bilayer dielectric (dipole strength +0.3 V) of 1.6 nm SiO2 capped with 2 nm HfO2 containing isolated tin atoms by HSE06 trap levels in a Markov noise model with charge-sheet steps → random telegraph noise as log₁₀(RTN/µV) 1.90